DFT results

We ran PBEsol ΔSCF on HSE06 geometries on an O atom (bonded to 2 Hf at 1.92 to 1.95 Å with an angle of 131°; 5.0 Å from the defect's centre; 0.2 Å into the monoclinic HfO2 from the interface) at interstitial H (charge -1; 1.5 Å into the amorphous SiO2 from the interface) in a stack of monoclinic HfO2(001) slab supported on non-crystalline SiO2 (remark: atoms' shifts narrowly missed their lab check; one small model of the interface; atoms move off their sites) and found that its E_B(O 1s, with defect) − E_B(O 1s, same atom without defect) is -1.70 eV, its initial-state term of ΔE_B(O 1s) relative to the same atom in the defect-free model is -1.28 eV and its final-state contribution to the O 1s core-level shift relative to the same atom without the defect is -0.42 eV. When an O atom (neighbours Ga at 2.01 Å (which has 4 O), Zn at 2.07 Å (4 O), In at 2.18 Å (4 O), In at 2.25 Å (6 O); 1.93 Å from the defect) at an O vacancy with one H 4.2 Å away (charge -1; as H on metal; the missing O was bonded to 2 In and 2 Ga; the metals nearest to the vacant site are In at 1.6 Å, Zn at 1.8 Å, Ga at 1.9 Å, Ga at 3.1 Å and Ga at 3.6 Å) in a-InGaZnO (In:Ga:Zn = 2:3:1) is calculated with HSE06 ΔSCF on r2SCAN geometries (remark: not checked against measurements; a learned potential made the glass; it may ionize in a larger cell; metals trap two of the electrons, and in HSE06 such forms are almost never as stable as charge +1; without the cell's charged background, about 0.2 eV higher per unit of positive charge), the O 1s core-level binding energy shift relative to the O average in the defect-free film is -1.12 eV. We ran HSE06 ΔSCF on r2SCAN+rVV10 geometries on a surface O atom (bonded to 4 La; 0.6 Å below the adsorbate-free surface's top heavy atom) beside intact adsorbed pyridine on clean hexagonal La2O3(0001) (at a coverage of 0.83/nm²) (remark: its lab check passed, but had no case like this; the substrate's O line converged slowly; a little less sure, as it converged slowly) and found that its O 1s core-level shift with respect to the substrate line is -0.15 eV. When an O atom (bonded to 2 Si at 1.62 to 1.68 Å with an angle of 116°; 3.0 Å from the defect's centre; 0.4 Å into the amorphous SiO2 from the interface) at a Ge dangling bond (backed by two Si and one Ge) (charge 0; spin moment 1 μB; 1.4 Å into the Si0.75Ge0.25 from the interface) in a stack of SiO2 on the (001) surface of relaxed Si0.75Ge0.25 is calculated with r2SCAN ΔSCF on HSE06 geometries (remark: atoms' shifts narrowly missed their lab check; one small model of the interface; the alloy is an ordered stand-in; the mean of any spin-split line), the E_B(O 1s, with defect) − E_B(O 1s, same atom without defect) is -0.03 eV. We ran PBEsol ΔSCF on r2SCAN geometries on the (C(O) + Y(Zr)) complex in ordered Hf0.5Zr0.5O2 (Pc) (polar orthorhombic phase, Hf and Zr in alternate (001) planes, charge -1, on the O site with 2 Hf at 2.13 to 2.25 Å and 2 Zr at 2.13 to 2.26 Å, atom: O with 1 Hf at 2.05 Å, 1 Zr at 2.08 Å and 1 Y at 2.21 Å, 2.2 Å from the defect) (remark: such values missed their lab check) and found that its O 1s core-level shift relative to the same site in the perfect crystal is -0.50 eV and its O 1s BE shift referenced to the mean over O sites in the pristine host is -0.72 eV. When an O atom (bonded to C and Al; accepting an H bond from N) of intact adsorbed AlMe2(OiPr) on NH-terminated TiN(111) (1 ML of NH on the sites of the next N layer) (at a coverage of 1.08/nm²) is calculated with r2SCAN ΔSCF on r2SCAN+rVV10 geometries (remark: not checked against measurements; an idealized termination; the hole is probably overscreened in this small cell), the core-level O 1s binding-energy shift (relative to O bonded to C and Al in gaseous AlMe2(OiPr), after adding the adsorbate-free surface's work function) is -3.04 eV and the final-state (screening) part of the O 1s shift (relative to O bonded to C and Al in gaseous AlMe2(OiPr), after adding the adsorbate-free surface's work function) is -1.55 eV. When an O atom (in C3H7O; bonded to C, and to Hf of the surface) of the adsorbed product of the step Ti(OiPr)4 → Ti(OiPr)3* + OiPr* on HfO2(-111) (monoclinic, clean surface) (at a coverage of 0.76/nm²) is calculated with PBEsol ΔSCF on r2SCAN+rVV10 geometries (remark: not checked against measurements; the product may have lower forms), the O 1s XPS chemical shift vs. O bonded to C and Ti in gaseous Ti(O-i-Pr)4 is -0.90 eV. When the (Hf(Ga) + V(Ga)) complex in β-Ga2O3 (charge -2, on the Ga site with 4 O at 1.84 to 1.87 Å, atom: O with 3 Ga at 1.89 to 1.94 Å, 2.0 Å from the defect) is calculated with HSE06 ΔSCF on r2SCAN geometries (remark: such values missed their lab check), the O 1s core-level shift relative to the same site in the perfect crystal is -1.91 eV and the O 1s BE shift referenced to the mean over O sites in the pristine host is -1.81 eV. We ran r2SCAN ΔSCF on r2SCAN+rVV10 geometries on an O atom (in C3HCoNO4; bonded to N, and to Si of the surface) of reacted Co(CO)3(NO) (turned into C3HCoNO4 (with H from the slab, on Si)) on Si(100)-(2×1) with one OH and one H coadsorbed on each dimer in a non-alternating arrangement along the row (at a coverage of 0.85/nm²) (remark: not checked against measurements; the surface is metastable, as it has a lower form; other products may be lower; less sure, as electrons probably drifted into a level that the hole pulls down) and found that its O 1s core-electron binding energy shift (ΔCEBE) relative to O bound to N in an isolated Co(CO)3(NO) molecule is -3.73 eV and its final-state relaxation contribution to the O 1s chemical shift from oxygen bonded to nitrogen in the free Co(CO)3(NO) molecule is -1.23 eV. When an O atom (bonded to 2 Hf at 1.98 Å with an angle of 169°; 1.0 Å from the defect's centre; 2.4 Å into the amorphous HfO2 from the interface) at an O vacancy (charge 0; 1.9 Å into the amorphous HfO2 from the interface) in a stack of HfO2 on InGaZnO4 (both amorphous) is calculated with r2SCAN ΔSCF on HSE06 geometries (remark: atoms' shifts narrowly missed their lab check; one small model of the interface; includes a wider rearrangement of the stack; atoms move off their sites; the carrier is trapped on other atoms nearby), the ΔBE(O 1s) vs. the interior mean of defect-free amorphous HfO2 is -0.56 eV. We ran HSE06 ΔSCF on r2SCAN geometries on the (N(O) + Nb(Zr)) complex in monoclinic ZrO2 (charge 0, on the O site with 4 Zr at 2.15 to 2.27 Å, atom: O with 1 Nb at 1.97 Å and 2 Zr at 2.14 to 2.21 Å, 2.0 Å from the defect) (remark: such values missed their lab check) and found that its O 1s core-level shift relative to the same site in the perfect crystal is 0.22 eV and its O 1s BE shift referenced to the mean over O sites in the pristine host is -0.03 eV. We ran PBEsol ΔSCF on HSE06 geometries on an O atom (bonded to 1 Zn at 1.94 Å, 1 Ga at 1.99 Å and 1 In at 2.19 Å; 3.1 Å from the defect's centre; 2.7 Å into the amorphous In3GaZn2O8 from the interface) at an O vacancy with added N (charge -1; 0.1 Å into the amorphous In3GaZn2O8 from the interface) in a stack of Al2O3 on In3GaZn2O8 (both amorphous) (remark: atoms' shifts narrowly missed their lab check; one small model of the interface) and found that its ΔBE(O 1s) vs. the interior mean of defect-free amorphous In3GaZn2O8 is -0.22 eV, its initial-state term of the O 1s XPS chemical shift, measured from the mean peak position within the amorphous In3GaZn2O8 layer of the model without the defect is -0.15 eV and its O 1s final-state shift, referenced to the mean peak position in the interior of the pristine amorphous In3GaZn2O8 is -0.07 eV. We ran HSE06 ΔSCF on r2SCAN geometries on an O atom (of a hydroxyl; neighbours Ga at 1.95 Å (which has 5 O), In at 2.15 Å (6 O); H at 1.011 Å; 1.01 Å from the defect) at interstitial H (charge -1; as a hydroxyl; nearest metals Ga at 2.3 Å, In at 2.7 Å, Zn at 2.7 Å, In at 2.9 Å and In at 3.0 Å) in a-InGaZnO (In:Ga:Zn = 2:1:3) (remark: a learned potential made the glass; the structure isn't a minimum in HSE06; it may ionize in a larger cell; metals trap two of the electrons, and in HSE06 such forms are almost never as stable as charge +1; without the cell's charged background, about 0.2 eV higher per unit of positive charge) and found that its O 1s core-level binding energy shift relative to the O average in the defect-free film is 1.18 eV. When an O atom (neighbours Ga at 1.90 Å (which has 4 O), Ga at 1.97 Å (5 O), In at 2.20 Å (5 O), In at 2.24 Å (6 O); 2.45 Å from the defect) at an O vacancy holding one H (charge +1; as H on metal; the missing O was bonded to 1 In and 2 Ga; nearest metals Ga at 1.7 Å, In at 2.0 Å, Ga at 2.6 Å, Ga at 3.3 Å and In at 3.4 Å) in amorphous InGaO_x (In/Ga = 1/2) is calculated with LAK ΔSCF on r2SCAN geometries (remark: not checked against measurements; a learned potential made the glass; without the cell's charged background, about 0.2 eV higher per unit of positive charge), the O 1s core-level binding energy shift relative to the O average in the defect-free film is 0.60 eV. We ran HSE06 ΔSCF on r2SCAN geometries on the (Mg(In) + W(In)) complex in bixbyite In2O3 (charge +2, on the In site with 6 O at 2.18 Å and the In site with 6 O at 2.13 to 2.23 Å, atom: O with 1 W at 1.85 Å and 2 In at 2.29 to 2.42 Å, 1.9 Å from the defect) (remark: such values missed their lab check) and found that its O 1s core-level shift relative to the perfect crystal is 1.64 eV. We ran r2SCAN ΔSCF on HSE06 geometries on an O atom (bonded to 2 Al at 1.73 to 1.83 Å and 1 Hf at 2.15 Å; 0.6 Å into the amorphous Al2O3 from the interface) in a stack of orthorhombic HfO2(100) on amorphous Al2O3 (remark: atoms' shifts narrowly missed their lab check; one small model of the interface) and found that its core-level shift (CLS) of O 1s from its mean binding energy at interior sites of the amorphous Al2O3 is -0.70 eV. We ran r2SCAN ΔSCF on a hydroxyl's O at an O vacancy holding two H (charge +2) in amorphous InGaO_x (In/Ga = 1/5) (remark: a learned potential made the glass; without the cell's charged background, about 0.2 eV higher per unit of positive charge; some sites include a lasting rearrangement of the glass) and found that its average O 1s chemical shift from the mean oxygen binding energy in the defect-free film (9 sites) is 1.47 eV, its O 1s core-level binding energy shift relative to the O average in the defect-free film (minimum over 9 sites) is 0.77 eV and its highest O 1s core-level shift among 9 sites, relative to the mean O 1s binding energy of the defect-free film is 2.06 eV. We ran HSE06 ΔSCF on r2SCAN geometries on an O atom (neighbours Zn at 1.85 Å (which has 3 O), Ga at 1.85 Å (4 O), Zn at 2.00 Å (4 O), Zn at 2.40 Å (4 O); 3.93 Å from the defect) at an O vacancy (charge +2; the missing O was bonded to 1 In and 3 Zn; nearest metals Zn at 2.2 Å, In at 2.3 Å, Zn at 2.3 Å, Zn at 2.9 Å and Zn at 3.7 Å) in a-InGaZnO (In:Ga:Zn = 5:1:6) (remark: not checked against measurements; a learned potential made the glass; includes a lasting rearrangement of the glass; without the cell's charged background, about 0.2 eV higher per unit of positive charge) and found that its O 1s core-level binding energy shift relative to the O average in the defect-free film is 0.90 eV. When an O atom (of a hydroxyl; neighbours In at 2.09 Å (which has 6 O), In at 2.23 Å (5 O); H at 0.980 Å; 0.98 Å from the defect) at interstitial H (charge -1; as a hydroxyl; nearest metals Ga at 2.4 Å, In at 2.5 Å, In at 2.6 Å, Ga at 2.6 Å and Ga at 2.8 Å) in amorphous InGaO_x (In/Ga = 1/1) is calculated with r2SCAN ΔSCF (remark: a learned potential made the glass; it may ionize in a larger cell; metals trap two of the electrons, and in HSE06 such forms are almost never as stable as charge +1; includes a lasting rearrangement of the glass; without the cell's charged background, about 0.2 eV higher per unit of positive charge), the O 1s core-level binding energy shift relative to the O average in the defect-free film is 0.13 eV. When an O atom (neighbours Ga at 1.83 Å (which has 4 O), Ga at 1.84 Å (4 O), Ga at 1.93 Å (4 O); 3.35 Å from the defect) at an O vacancy holding one H (charge +1; as H on metal; the missing O was bonded to 1 Ga and 2 Zn; nearest metals Zn at 1.7 Å, Zn at 2.0 Å, Ga at 2.9 Å, Ga at 3.0 Å and Ga at 3.4 Å) in amorphous Ga-Zn oxide (Ga:Zn = 1:1) is calculated with r2SCAN ΔSCF (remark: not checked against measurements; a learned potential made the glass; without the cell's charged background, about 0.2 eV higher per unit of positive charge), the O 1s core-level binding energy shift relative to the O average in the defect-free film is 0.58 eV. We ran r2SCAN ΔSCF on HSE06 geometries on an O atom (bonded to 2 Si at 1.60 to 1.68 Å with an angle of 137°; 1.6 Å from the defect's centre; 0.2 Å into the Si from the interface) at a Si dangling bond (backed by two Si and one O) (charge +1; 1.1 Å into the Si from the interface) in a stack of (001)Si/HfSiO4 structure (remark: atoms' shifts narrowly missed their lab check; one small model of the interface) and found that its E_B(O 1s, with defect) − E_B(O 1s, same atom without defect) is 0.35 eV. We ran HSE06 ΔSCF on an O atom (bonded to 2 Si at 1.63 to 1.64 Å with an angle of 157°; 2.2 Å from the defect's centre; 3.5 Å into the amorphous SiO2 from the interface) at an O vacancy (charge 0; 2.6 Å into the amorphous SiO2 from the interface) in a stack of 4H-SiC(1-100) with an overlayer of SiO2 (remark: atoms' shifts narrowly missed their lab check; one small model of the interface) and found that its ΔBE(O 1s) vs. the interior mean of defect-free amorphous SiO2 is -0.26 eV. We ran PBEsol ΔSCF on r2SCAN geometries on O on P's site next to O on P's site in zinc-blende GaP (F-43m) (charge +2, atom: O with 3 Ga at 1.98 to 2.03 Å, part of the defect) (remark: such values missed their lab check; one k-point can split like atoms by about 0.3 eV) and found that its O 1s core-level shift with respect to O_P in the +1 charge state is 0.25 eV.